Simulation summary

1:1 complex formation in water (Zr(H3SiO4)(OH)3(H2O)2 + H4SiO4 ⇄ Zr(H3SiO4)2(OH)2(H2O)3), ligand, in any protonation state: silicate / r2SCAN-D4/SMD//B3LYP-D4 with 12 explicit outer waters (remark: not checked against measurements, and ωB97M-V/SMD's mean absolute error on binding constants is 1.8 log units) / log K at 25 °C -1.3
BuSH adsorbed on TiN(111), with a full layer of O in the places of the next N, and H on one O in three, adsorbed without dissociation, 1.08/nm² / r2SCAN+rVV10 (remark: an idealized termination) / Bader charge on the adsorbate (net, positive for electron loss) 0.08 e / Φ(with adsorbate) − Φ(without adsorbate) -0.02 eV
hydroxylated (-111) surface of monoclinic HfO2 with 2.3 terminal and 2.3 bridging OH groups per nm², surface Hf atom (bonded to 6 O, and to O of the adsorbate; 1.8 Å below the adsorbate-free surface's top heavy atom; one of 2 alike) beside reacted CO2 (turned into CHO3 (with OH from the slab, on Hf)), surface concentration Γ = 0.76 nm⁻² / r2SCAN+rVV10 (remark: other products may be lower) / Hf-O bond length (min) 2.07 Å / max. Hf-O bond distance 2.27 Å / Hf–O(ads) bond length 2.19 Å
zinc-blende aluminum arsenide (F-43m), B_i / r2SCAN with HSE06 band edges (remark: a lower state may be missing; the guest may have taken a host atom's site; an unsure finite-size correction) / E(+/3+) - E_VBM 0.41 eV / E_CBM - E(+/3+) 1.68 eV